| Formula | Space group | Case | Theory | Density of states within about 0.4 eV of the Fermi level [states/eV per atom] |
|---|---|---|---|---|
| tungsten molybdenum nitride WMo3N4 | P-3m1 | oxygen dopant on a nitrogen site (next to 6 Mo), 6.25% O substitution | PBE | 0.425 |
| pyrite IrTe2 | - | - | PBE | 0.670 |